First-principles data

Crystal	Space group	Functional	Average electron effective mass [mₑ]
SrMg2P2O8	P-3, #147	PBEsol+D3(BJ)	0.50